Calculated properties

With r2SCAN+D4, we obtain for ScBr2 [P-3m1, trigonal] a computed band-gap energy of 0.00 eV.